DFT results

| Compound | Symmetry | Case | Functional | Remark | Result |
|---|---|---|---|---|---|
| ordered Cd0.5Zn0.5S0.25Te0.75 | R3m | - | WC | - | volume per atom 28 Å³ per atom |
| AuAg2Pt3Mg6Ba3 | Fmm2 | +3% (010) biaxial strain | DFT (r2SCAN) | doubtful: the average over energy may be far from the value at the Fermi level itself, and can even change the other way | density of electronic states g(E) within roughly 0.4 eV on either side of the Fermi level 0.420 states/eV per atom |
| ordered NaSbSe0.5S1.5 | R-3m | - | MS-B86bl | doubtful: it includes the strain energy of another functional's geometry | E_form -0.6 eV atom⁻¹ |
| NbCrCN | P4/mmm | (001)-plane biaxial strain: +2.4%, cell clamped out of plane | SevenNet-l3i5 (machine-learned potential) | - | strain energy Es 24.55 meV per atom; half-trace of the in-plane stress tensor (compression negative) 15.10 GPa |
| VSe | P63/mmc | -1.2% biaxial strain in the (10-10) plane | MACE-MPA-0 (machine-learned potential) | not the ground state | strain energy Es 0.694 meV per atom; half-trace of the in-plane stress tensor (compression negative) -0.512 GPa |
| Ga2Al2BaO7 | P63/m | at a pressure of 4.5 GPa | DFT (r2SCAN) | - | conduction-band effective mass 0.39 m_e |
| RhHf2 | I4/mmm | - | SevenNet-0 (machine-learned potential) | - | wavenumber of the lowest-lying optical phonon at the Brillouin zone centre (negative if imaginary) 76.24 cm⁻¹ |
| CrNb3 | C2/m | - | r²SCAN-L | - | computed VBM–CBM gap 0.0 eV |
| C10H6N4O4 | Fmmm | at a pressure of 1 GPa | r²SCAN+D3(BJ) | - | maximum distance from N to its first-shell neighbors 1.054 angstrom; ΔV/V0 -4.538 % |
| Bi5InSr2 | I4/mmm | - | DFT (PBEsol) | - | volume per atom 31 Å³ per atom |
| Pb2LaNbO6 | C2/m | - | mBJ | - | computed VBM–CBM gap 3.1 eV |
| CoTeCl | C2/m | - | r²SCAN+rVV10 | - | computed lowest direct bandgap 1.005 eV |
| CdKRbO2 | I4mm | (001)-plane biaxial strain: +3%, cell clamped out of plane | DFT (r2SCAN) | - | directionally averaged hole effective mass (harmonic mean) 2.381 m_e; median energy of optical excitations 5.863 eV; strain energy Es 6.066 meV per atom; half-trace of the in-plane stress tensor (compression negative) 1.450 GPa |
| CsRbNa4As2 | Pmm2 | - | DFT (PBEsol) | - | polycrystalline shear modulus in the Voigt-Reuss-Hill approximation 8.06 GPa; aggregate Young's modulus Y (VRH) 20.48 GPa; Hill-averaged Poisson ratio 0.270; polycrystalline longitudinal sound velocity 2.943 km s⁻¹; transverse sound velocity vt of the polycrystalline aggregate 1.652 km s⁻¹; θD from the mean sound velocity 171.8 K |
| C4H8N2S2 | C2/c | - | r²SCAN+D3(BJ) | doubtful | directionally averaged hole effective mass (harmonic mean) 4.847 m_e |
| Zn2Be2NaP3 | R-3m | R-3m ordered phase, 100% dissimilar pairs | hybrid DFT (HSE06) | - | E_form -0.3 eV atom⁻¹ |
| CoRhV2 | P4/mmm | in the unit cell of V2RhPt | hybrid DFT (HSE06) | - | computed VBM–CBM gap 0.0 eV |
| MgNb2O5 | Cmcm | - | DFT-LDA | doubtful: the gap is so narrow that the bands may be crossed or inverted | computed lowest direct bandgap 0.120 eV |
| Ga4CdSb4Se | R3m | -1.6% (0001) biaxial strain | DFT (r2SCAN) | - | volume per atom 28 Å³ per atom |
| HfZr4Zn5 | P4/mmm | -0.8% uniaxial strain along [100] | hybrid DFT (HSE06) | - | computed VBM–CBM gap 0.0 eV |
| Sn2Sb2Te3S2 | Cm | -3% (100) biaxial strain | DFT (r2SCAN) | doubtful | strain energy Es 13.79 meV per atom |
| Au2NiPd3 | P4/mmm | ferromagnetic configuration | BLYP | doubtful: it includes the strain energy of another functional's geometry | E_form 0.1 eV atom⁻¹ |
| Ir3Cr | Pm-3m | - | LAK | - | volume per atom 14 Å³ per atom |
| PtNi3Mn | I4mm | - | MACE-MPA-0 (machine-learned potential) | not the ground state | volume per atom 12 Å³ per atom |
| GaBN2 | Aem2 | at a pressure of 2 GPa | r²SCAN+rVV10 | doubtful | conduction-band effective mass 0.79 m_e |
| In2AlGaP2As2 | Cmm2 | - | rMS-RPBEl | - | computed VBM–CBM gap 1.0 eV |
| NiFe6Mn | Pmm2 | - | DFT (r2SCAN) | - | volume per atom 12 Å³ per atom |
| ordered Mg0.4Hg0.4Zn0.2Se | Imm2 | - | DFT (r2SCAN) | - | conduction-band effective mass 0.11 m_e |
| In4Ir | Im-3m | - | PET-OMat-S (machine-learned potential) | without LO-TO splitting | highest Γ-point phonon frequency 202 cm⁻¹ |
| InMg7 | P-6m2 | - | DFT (r2SCAN) | - | volume per atom 22 Å³ per atom |
| NbFeF6 | Fm-3m | at a pressure of 1.5 GPa | DFT (r2SCAN) | doubtful: the run may have ended in a false, metastable or unconverged electronic or spin state | density of electronic states g(E) within roughly 0.2 eV on either side of the Fermi level 0.582 states/eV per atom; spin polarisation in the vicinity of the Fermi level -100 % |
| PbCs2ClI3 | Immm | - | DFT-LDA | - | computed VBM–CBM gap 1.9 eV |